DFT results

TaMoB2 (C2) by rev-vdW-DF2 => mean density of states in a window of roughly ±0.4 eV centred on E<sub>F</sub> 0.358 states/eV per atom
HfTa<sub>2</sub>C<sub>2</sub> (C2/m) by PBEsol => mean density of states in a window of roughly ±0.4 eV centred on E<sub>F</sub> 0.314 states/eV per atom, highest Γ-point phonon frequency of the simulation cell 719.2 1/cm
In<sub>2</sub>Al<sub>2</sub>N<sub>3</sub>Sb (Pm) by HISS => mean density of states in a window of roughly ±0.4 eV centred on E<sub>F</sub> 0.089 states/eV per atom
Mn<sub>2</sub>AlPd<sub>9</sub> (P-3m1) by PBEsol+SOC => mean density of states in a window of roughly ±0.4 eV centred on E<sub>F</sub> 0.858 states/eV per atom, max. atomic spin moment m<sub>s</sub> 3.803 μB, maximum absolute local orbital moment 0.010 μB
Fe<sub>9</sub>Al<sub>2</sub>Zn (P-3m1) by r2SCAN => mean density of states in a window of roughly ±0.4 eV centred on E<sub>F</sub> 0.516 states/eV per atom, spin polarisation in the vicinity of the Fermi level -57.83 %, highest Γ-point phonon frequency of the simulation cell 367.5 1/cm, max. atomic spin moment m<sub>s</sub> 2.644 μB, ΔE<sub>mix</sub> vs. Pm-3m Fe<sub>3</sub>Zn and Pm-3m Fe<sub>3</sub>Al -2.268 meV atom⁻¹
HfZr<sub>2</sub>Ti<sub>3</sub>N<sub>6</sub> (C2/m) by HISS => mean density of states in a window of roughly ±0.4 eV centred on E<sub>F</sub> 0.301 states/eV per atom, ΔE<sub>mix</sub> vs. R-3m HfTiN<sub>2</sub> and R-3m ZrTiN<sub>2</sub> -0.516 meV atom⁻¹
Pt<sub>2</sub>InF<sub>8</sub> (C2/m) by rVV10 => mean density of states in a window of roughly ±0.4 eV centred on E<sub>F</sub> 0.272 states/eV per atom
VMo<sub>3</sub>Cu<sub>4</sub>Al<sub>4</sub> (I4mm) by vdW-DF-cx => mean density of states in a window of roughly ±0.4 eV centred on E<sub>F</sub> 0.479 states/eV per atom
TaCr<sub>2</sub>S<sub>6</sub> (C2/m) by r²SCAN+rVV10 => mean density of states in a window of roughly ±0.4 eV centred on E<sub>F</sub> 0.419 states/eV per atom, spin polarisation in the vicinity of the Fermi level 69.16 %, highest Γ-point phonon frequency of the simulation cell 373.1 1/cm, max. atomic spin moment m<sub>s</sub> 2.689 μB
PtPbSe (Pca2<sub>1</sub>), on the lattice of PtSnSe by PBEsol => mean density of states in a window of roughly ±0.4 eV centred on E<sub>F</sub> 0.174 states/eV per atom
La6Sb3Se2S (C2/m), +3% uniaxial strain along [010], other dimensions held by HSE06 => mean density of states in a window of roughly ±0.4 eV centred on E<sub>F</sub> 0.365 states/eV per atom, total energy per atom referenced to zero strain 12.28 meV atom⁻¹, axial stress under uniaxial loading (tensile positive) 3.930 GPa
MnCuPt<sub>8</sub> (P4/m) by LAK (remark: not the ground state) => mean density of states in a window of roughly ±0.4 eV centred on E<sub>F</sub> 0.731 states/eV per atom, spin polarisation in the vicinity of the Fermi level -16.26 %, max. atomic spin moment m<sub>s</sub> 4.081 μB